Calculated properties

AM05 run on tetragonal Al4Sr (No. 139), substitutional Y on the Sr site, 1 of 5 replaced (remark: doubtful: it includes the strain energy of another functional's geometry) finished: substitution energy E_sub = 0.23 eV
MACE-MPA-0 (machine-learned potential) run on monoclinic ordered YTa0.5Nb0.5O4 (No. 5) finished: E_f = -3.35 eV per atom